## SiO2 on Si(110), O vacancy (charge 0; 0.9 Å into the amorphous SiO2 from the interface; nearest its centre are Si at 1.4 Å, Si at 1.4 Å and O at 2.4 Å) in a stack
PBEsol on HSE06 geometries results
remark: atoms' shifts narrowly missed their lab check; one small model of the interface
defect-induced ΔE_B(Si 2p) (initial state, one atom 1.4 Å from the defect center, lower of 2 distinct values there): -0.24 eV
defect-induced Si 2p BE shift without final-state effects (one atom 1.4 Å from the defect center, higher signed value of the 2 site types there): 0.21 eV
initial-state O 1s XPS shift produced by the defect at a single atomic site 2.4 Å from its center: 0.13 eV
initial-state O 1s XPS shift produced by the defect at a single atomic site 2.5 Å from its center: 0.13 eV
initial-state O 1s XPS shift produced by the defect at a single atomic site 2.6 Å from its center: 0.07 eV
initial-state Si 2p XPS shift produced by the defect at a single atomic site 3.2 Å from its center: 0.19 eV

## HfO₂/SiO₂/Si₀.₇₅Ge₀.₂₅(001) (channel strained to Si), Si vacancy with added 3 H (charge -1; 3.2 Å into the Si0.75Ge0.25 from the Si0.75Ge0.25/SiO2 interface at the channel's upper face; nearest its centre are H at 1.0 Å, H at 1.1 Å and H at 1.2 Å) in a stack
PBEsol on HSE06 geometries results
remark: atoms' shifts narrowly missed their lab check; one small model of the interface; the alloy is an ordered stand-in
initial-state Si 2p XPS shift produced by the defect at a single atomic site 2.4 Å from its center: -1.12 eV
average initial-state Si 2p BE shift due to the defect for 3 atoms 2.5 Å from its center: -0.60 eV
initial-state Ge 2p XPS shift produced by the defect at a single atomic site 3.7 Å from its center: -0.22 eV
defect-induced ΔE_B(Ge 2p) (initial state, one atom 3.8 Å from the defect center, lower of 2 distinct values there): -0.41 eV
defect-induced Ge 2p BE shift without final-state effects (one atom 3.8 Å from the defect center, higher signed value of the 2 site types there): -0.23 eV
initial-state Si 2p XPS shift produced by the defect at a single atomic site 3.8 Å from its center: -0.26 eV

## nitrided SiO2 on the polar faces of 4H-SiC, interstitial H (charge -1; 2.1 Å into the amorphous SiO2 from the interface at the Si face (0001) of 4H-SiC; nearest its centre are H at 0.0 Å, Si at 1.5 Å and H at 1.9 Å) in a stack
PBEsol on HSE06 geometries results
remark: atoms' shifts narrowly missed their lab check; one small model of the interface
initial-state Si 2p XPS shift produced by the defect at a single atomic site 3.1 Å from its center: -0.40 eV
initial-state O 1s XPS shift produced by the defect at a single atomic site 3.2 Å from its center: -1.30 eV
initial-state O 1s XPS shift produced by the defect at a single atomic site 3.3 Å from its center: -0.43 eV
defect-induced ΔE_B(Si 2p) (initial state, one atom 3.4 Å from the defect center, lower of 2 distinct values there): -0.90 eV
defect-induced Si 2p BE shift without final-state effects (one atom 3.4 Å from the defect center, higher signed value of the 2 site types there): -0.38 eV
initial-state Si 2p XPS shift produced by the defect at a single atomic site 3.5 Å from its center: -0.40 eV

## Si₂N₂O/Si(001), N vacancy (charge -1; 3.2 Å into the amorphous Si2N2O from the interface; nearest its centre are Si at 1.0 Å, Si at 1.6 Å and Si at 2.0 Å) in a stack
PBEsol on HSE06 geometries results
remark: atoms' shifts narrowly missed their lab check; one small model of the interface
initial-state Si 2p XPS shift produced by the defect at a single atomic site 1.0 Å from its center: -0.94 eV
initial-state Si 2p XPS shift produced by the defect at a single atomic site 1.6 Å from its center: -0.29 eV
initial-state Si 2p XPS shift produced by the defect at a single atomic site 2.0 Å from its center: -1.00 eV
initial-state N 1s XPS shift produced by the defect at a single atomic site 2.4 Å from its center: -0.37 eV
initial-state N 1s XPS shift produced by the defect at a single atomic site 2.5 Å from its center: 0.14 eV
initial-state O 1s XPS shift produced by the defect at a single atomic site 2.6 Å from its center: -0.29 eV

## Si₃N₄/Si(001), interstitial H (charge +1; 2.2 Å into the Si from the interface; nearest its centre are H at 0.0 Å, Si at 1.6 Å and Si at 1.8 Å) in a stack
PBEsol on HSE06 geometries results
remark: atoms' shifts narrowly missed their lab check; one small model of the interface
initial-state ΔBE(Si 2p) due to the defect (single atom, 2nd highest ΔBE of 3 site types 3.2 Å from defect center): 0.32 eV
defect-induced Si 2p core-level binding energy shift (initial-state approximation, single atom at 3.2 Å from the defect centre, highest-valued of 3 groups there): 0.47 eV
initial-state Si 2p XPS shift produced by the defect at a single atomic site 3.3 Å from its center: 0.52 eV
initial-state Si 2p XPS shift produced by the defect at a single atomic site 3.5 Å from its center: 0.31 eV
initial-state Si 2p XPS shift produced by the defect at a single atomic site 3.6 Å from its center: 0.32 eV
initial-state N 1s XPS shift produced by the defect at a single atomic site 3.6 Å from its center: 0.34 eV

## ZrO₂/SiO₂/Si(001), interstitial H (charge -1; 2.8 Å into the amorphous SiO2 from the Si/SiO2 interface at the channel's upper face; nearest its centre are H at 0.0 Å, Si at 1.4 Å and O at 2.1 Å) in a stack
PBEsol on HSE06 geometries results
remark: atoms' shifts narrowly missed their lab check; one small model of the interface; atoms move off their sites
initial-state Si 2p XPS shift produced by the defect at a single atomic site 1.4 Å from its center: -1.10 eV
initial-state O 1s XPS shift produced by the defect at a single atomic site 2.1 Å from its center: -1.54 eV
initial-state ΔBE(O 1s) due to the defect (single atom, 3rd highest ΔBE of 3 site types 2.5 Å from defect center): -0.27 eV
initial-state ΔBE(O 1s) due to the defect (single atom, 2nd highest ΔBE of 3 site types 2.5 Å from defect center): -0.04 eV
defect-induced O 1s core-level binding energy shift (initial-state approximation, single atom at 2.5 Å from the defect centre, highest-valued of 3 groups there): 0.06 eV
initial-state O 1s XPS shift produced by the defect at a single atomic site 2.6 Å from its center: -0.17 eV

## Si₄O₅N₂/Si(001), O vacancy with added F (charge +1; 0.3 Å into the amorphous Si4O5N2 from the interface; nearest its centre are F at 0.1 Å, Si at 1.7 Å and Si at 2.0 Å) in a stack
PBEsol on HSE06 geometries results
remark: atoms' shifts narrowly missed their lab check; one small model of the interface
initial-state Si 2p XPS shift produced by the defect at a single atomic site 1.7 Å from its center: 1.18 eV
initial-state Si 2p XPS shift produced by the defect at a single atomic site 2.0 Å from its center: 0.95 eV
average initial-state O 1s BE shift due to the defect for 2 atoms 2.5 Å from its center: 0.80 eV
initial-state N 1s XPS shift produced by the defect at a single atomic site 2.8 Å from its center: 0.65 eV
initial-state Si 2p XPS shift produced by the defect at a single atomic site 3.1 Å from its center: 0.54 eV
initial-state N 1s XPS shift produced by the defect at a single atomic site 3.2 Å from its center: 0.38 eV